Calculated properties

Formula, Symmetry, System, Method, Remark, Result
the reaction CH2CH2I* → CH2CHI* + H* on Ni(111), -, -, rev-vdW-DF2, "this method missed its lab check; the path may rise further; only an estimate, as no saddle converged; a reactant or product has no intact minimum; further bonds break past the saddle", activation barrier from the adsorbed reactant 0.04 eV
Ru(cyclo[CH2CHCHCHCHCH])(CO)3 adsorbed on Ru(0001) precovered with 7.5 CO per nm², -, 1.59 nm² cell, rev-vdW-DF2, this method missed its lab check on clean surfaces, "formation energy (against Ru(s), CH4(g), H2O(g) and H2(g)) 9.32 eV"
a Ge dangling bond (backed by two Ge and one O) near the interface of GeO2 on Ge(001), -, 0.8 Å into the Ge from interface 1, HSE06, one site in one model; this method failed its lab check on Si and SiC, transition level above valence band of Ge (0/-1) 0.25 eV; transition level below conduction band of Ge (0/-1) 0.41 eV; transition level above valence band of amorphous GeO2 (0/-1) 3.80 eV; transition level below conduction band of amorphous GeO2 (0/-1) 1.38 eV
amorphous In-Ga-Zn oxide (In:Ga:Zn = 2:1:2), -, "O atom (bonded to 1 In, 1 Ga and 1 Zn; 2.72 Å from the defect) at an O vacancy holding one H (charge -1; as H on metal; the missing O was bonded to 2 In and 2 Zn; nearest metals Zn at 2.0 Å, In at 2.1 Å, In at 2.3 Å, Zn at 2.4 Å and Ga at 2.7 Å)", r2SCAN, "such values missed their lab check; a learned potential made the glass; it may ionize in a larger cell; metals trap two of the electrons, and in HSE06 such forms are almost never as stable as charge +1", quadrupole coupling C_Q of ¹⁷O 5.50 MHz; field-gradient asymmetry η 0.14
gas-phase dissociative ionization e⁻ + TeHPh → TeH + Ph⁺ + 2 e⁻, -, -, PBE0-D3(BJ)//ωB97X-D3(BJ), not checked against measurements, thermochemical threshold energy at 0 K 10.88 eV
polar orthorhombic HfO2 (space group 29) with cation-site Be at 3.12% and compensating O vacancies on 1.56% of the O sublattice, -, "(001) film at +2% biaxial strain, one quasi-random Hf31BeO63 cell", LDA, not checked against measurements, mean static permittivity (at fixed strain) 23.2; static permittivity normal to the film (at fixed strain) 23.1; mean optical permittivity 5.06; static permittivity along the long axis a (at fixed strain) 20.2; static permittivity along b (at fixed strain) 26.2; static permittivity along the polar axis c (at fixed strain) 23.1
4H-SiC, P63mc, "O on C's site next to interstitial O, 4H polytype, charge +1, spin 1/2, on the hexagonal site of C, about Cs symmetry, nucleus: Si with 4 C at 1.88 to 1.90 Å, 3.05 Å from the atom with the most spin, mean of 2 alike", PBEsol on HSE06 geometries, this charge is never the stable one, net spin on the atom (in its Voronoi cell) 0.010 electrons
shorted capacitor of wurtzite Al0.67Sc0.33N (0001) on Pt(111) and under Al(111), -, "8 cation planes thick, ordered alloy with zigzag chains of the rarer cation, fcc Pt and fcc Al strained to fit the film, abrupt single-domain model, at the top electrode", spin-polarized r2SCAN+rVV10 on geometries relaxed without spin, the same calculation in r2SCAN+rVV10 missed its lab check; an electrode reconstructed; includes any change in the interface's bonding, change in the electron barrier on polarization switching (pointing away from the electrode minus toward it) 0.05 eV
gas-phase dissociative ionization e⁻ + MoCp(CO) → Mo(CO)⁺ + Cp + 2 e⁻, -, -, CCSD(T)//ωB97X-D3(BJ), not checked against measurements; a large triples correction; a ground state's spin is unsure, thermochemical threshold energy at 0 K 10.61 eV
gaseous GaMe3(PH3), -, name: trimethyl(phosphine)gallium, B2GP-PLYP-D3(BJ)//ωB97X-D3(BJ), not checked against measurements; the ion is at best metastable, anion vertical detachment energy 0.86 eV
GaH3 → GaH2 + H (gas phase), -, -, PBE0-D3(BJ)//ωB97X-D3(BJ), not checked against measurements, bond dissociation energy at 0 K 3.28 eV
"uncovered Cu(111) compared with hydroxyl-covered monoclinic ZrO2(-111), bridging OH density 4.5 nm⁻²", -, "initial uptake of (cyclopentadienyl)tris(dimethylamido)hafnium with no inhibitor, precursor at 10 Pa", transition-state theory on rev-vdW-DF2//r2SCAN+rVV10 (no better than guessing on published processes), "this method missed its lab check on sticking probabilities; first steps on ideal surfaces, not a film's selectivity; this approach missed its lab check on selectivity; uptake on Cu(111) may be too high", log10 of the uptake rate on Cu(111) over that on ZrO2 (150 °C) -0.9; log10 of the uptake rate on Cu(111) over that on ZrO2 (250 °C) -0.2; log10 of the uptake rate on Cu(111) over that on ZrO2 (350 °C) 0.4
molybdenite (molybdenum disulphide), "P6_3/mmc, hexagonal", Si-on-Mo substitution, r2SCAN+rVV10, this charge state isn't settled, "distance from the Si atom to its nearest neighbour, S (charge 0) 2.22 Å; displacement of the Si atom from the lattice site (charge 0) 0.52 Å"
adsorbed SiFI2 on Si-terminated tetragonal MoSi2(112), -, -, rev-vdW-DF2, this method missed its lab check, "formation energy (against HF(g), SiH4(g), HI(g) and H2(g)) -3.93 eV"
RhAl (rhodium aluminide), "Pm-3m, cubic", "isolated 0.63 nm thick (110) slab, 3 atomic layers, with 8 O atoms/nm² adsorbed in an ordered layer on the top face, 300 K, current along [001]", PBEsol on rescaled r2SCAN geometries, not checked against measurements, ballistic conductance per width 5.70 G₀/nm; ballistic conductance per cross-sectional area 0.700 ×10¹⁵ S/m²; ratio to the bulk's ballistic conductance per area 1.45; ratio to the bulk's conductivity (at the same constant relaxation time) 0.939; ratio to the clean film's ballistic conductance (along the same crystal direction) 0.830
V3GeN, "Cmcm, orthorhombic", "r2SCAN structure, axes a < c < b", r2SCAN with spin–orbit coupling + Boltzmann transport with a constant mean free path, "the same calculation in r2SCAN missed its lab check; a lower, magnetic state may exist", apparent carrier density from the size of the mean Hall coefficient at 295 K 5.23 ×10²² cm⁻³; Hall mobility at 295 K per nm of mean free path 1.00 cm²/(V s)
reaction 5/2 RuSi(s) + [RuF5]2(g) → 9/2 Ru(s) + 5/2 SiF4(g), -, -, rev-vdW-DF2, "this method missed its lab check, putting depositions too far uphill", electronic reaction energy -16.35 eV; reaction free energy with each gas at 1 bar (200 °C) -17.28 eV; reaction free energy with each gas at 1 bar (300 °C) -17.48 eV; reaction free energy with each gas at 1 bar (400 °C) -17.66 eV
polar orthorhombic (Pca21) HfO2 with N on 3.12% of the anion sites and compensating vacancies on 1.56% of the O sites, -, "(111) film at -2% biaxial strain, Hf32O61N2 cell, single domain, axis 1 the long one and 3 along the polarization as counted from fluorite", r2SCAN+rVV10, not checked against measurements, piezoelectric constant e33 -1.39 C/m²; piezoelectric constant e31 -1.02 C/m²; piezoelectric constant e32 -1.37 C/m²; piezoelectric constant e15 -0.08 C/m²; piezoelectric constant e24 0.68 C/m²
amorphous SiO2 surface with an OH density of 4.1 nm⁻², -, "inhibitor layer of CF3C2H4SH (bound by CF3C2H4SH + OH* → C3H4SF3* + H2O), 1.45 nm² cell", rev-vdW-DF2//r2SCAN+rVV10, r2SCAN+rVV10 missed its lab check on layers' densities and losses; one patch of a glass that a learned potential made; the slab has a lower form; this layer may not form, reaction energy per added molecule (from 0 to 0.7 per nm²) 0.23 eV; reaction energy per added molecule (from 0.7 to 1.4 per nm²) 0.42 eV; reaction energy per added molecule (from 1.4 to 2.1 per nm²) 0.30 eV; reaction energy per added molecule (from 2.1 to 2.8 per nm²) 0.39 eV
"SiO2 on Si(001), model 2", -, "Si dangling bond (backed by three Si, a centre of the Pb family) near the interface, 1.2 Å into the Si from interface 2, total charge 0, reaction: Si-H + HF → Si-F + H2", HSE06, one path at one site in one model; the products have a lower arrangement; not checked against measurements, reaction energy (final less initial state) -0.23 eV
the gas-phase reaction AlH2(NiPr2) → AlH2(NHiPr) + propene, -, -, transition-state theory on PBE0-D3(BJ), not checked against measurements, log10 of the high-pressure rate constant in s⁻¹ (200 °C) -17.8; log10 of the high-pressure rate constant in s⁻¹ (300 °C) -12.3; log10 of the high-pressure rate constant in s⁻¹ (400 °C) -8.4
α-Al2O3, R-3c, "C on Al's site next to a vacancy of Al, charge +3, spin 5/2, about C1 symmetry, nucleus: O with 4 Al at 1.86 to 2.07 Å, 2.46 Å from the atom with the most spin", HSE06, -, net p spin on the atom (in its PAW sphere) 0.138 electrons
gaseous Sb(SH)⁻, -, anion of: (sulfanyl)antimony, ωB97M-V//ωB97X-D3(BJ), -, ground-state spin multiplicity 2
Hf0.5Zr0.5O2:Y (6.25 cat%) in the monoclinic P21/c phase with compensating V_O on 1.56% of sites, -, "clamped to the polar phase's (111) plane at +3% biaxial strain, in its own lowest orientation, one quasi-random Hf15Zr15Y2O63 cell", r2SCAN+rVV10, -, mean Bader charge of Y 2.24 e; mean Bader charge of Hf 2.71 e; mean Bader charge of Zr 2.68 e; mean Bader charge of O -1.35 e
amorphous Si3N4 with 4.3 NH2 and 4.3 NH per nm², -, "reaction N-H* + Hf(OtBu)4 → N-Hf(OtBu)3* + tBuOH (Hf(OtBu)4 = tetrakis(tert-butoxo)hafnium) at a full inhibitor layer of acetic acid (bound by AcOH + NH2* → C2H3O2* + NH3; 4.3 per nm²), less one molecule per cell,, 1.16 nm² cell, gas at 10 Pa", transition-state theory on rev-vdW-DF2//r2SCAN+rVV10, not checked against measurements; crowded by its periodic images; its edge-sharing tetrahedra may be unusually reactive; one patch of a glass that a learned potential made; the slab has a lower form; with estimated vibrations, Arrhenius activation energy of the reaction from the adsorbed state (250 °C) 2.34 eV; log10 of the rate constant of the reaction from the adsorbed state in s⁻¹ (250 °C) -9.4
C15 NbBe2, -, r2SCAN structure, r2SCAN, -, ballistic conductance per area (across the (001) plane) 0.390 ×10¹⁵ S/m²; ballistic conductance per area (across the (110) plane) 0.396 ×10¹⁵ S/m²; ballistic conductance per area (across the (111) plane) 0.393 ×10¹⁵ S/m²
ZnO (zinc oxide), -, "Zn vacancy neighboring a Mg-on-Zn substitution, charge -2, atom: Mg with 4 O at 1.88 to 2.00 Å, part of the defect", HSE06 ΔSCF on r2SCAN geometries, "such values missed their lab check, which had only other elements; the frozen core may make Mg's shifts 10 to 20% too large", core-level Mg 2p binding-energy shift (relative to Mg on Zn's site at charge 0) -1.05 eV
wurtzite GaN doped with 8.33% B on the cation sites, -, "(0001) film at -1% biaxial strain, one quasi-random Ga44B4N48 cell, lowest unconstrained path found for polarization reversal in 48 formula units", HSE06 on r2SCAN+rVV10 geometries, not checked against measurements, switching barrier 111.9 meV per formula unit
CH2NH(ads) on NiAl(110) with Al/Ni termination, -, -, detailed balance with unit sticking on rev-vdW-DF2, this method missed its lab check on binding energies, log10 of the desorption rate constant in s⁻¹ (200 °C) 6.0; log10 of the desorption rate constant in s⁻¹ (300 °C) 8.0; log10 of the desorption rate constant in s⁻¹ (400 °C) 9.4
TiAl (titanium aluminide), "P4/mmm, tetragonal", "randomly distributed substitutional Al on Ti sites, 2.9 per 100 lattice sites, or 6% of the Ti sites", PBEsol, -, typical distance from Ti to the nearest Ti 2.78 Å; typical distance from Ti to the nearest Al 2.79 Å; typical distance from Al to the nearest Al 2.78 Å
diamond cubic Si, Fd-3m, "As on Si's site, charge +1", r2SCAN, -, displacement of As from the lattice site 0.00 Å
the (30-35) twin boundary in WC-type TaN, -, -, r2SCAN, not checked against measurements, work of cleaving the perfect crystal on the boundary's planes 6.87 J/m²